Calculated properties

DFT (PBE) gives MnP-type NiSi in Pnma (-1% biaxial strain in the (001) plane) a calculated band gap of 0.00 eV. Experiment gives unstrained NiSi (Pnma) a band gap of 0 eV (metallic, no gap).
DFT (PBE) gives monoclinic SiGeS4 in P21, no. 4 a formation enthalpy of -0.38 eV atom⁻¹.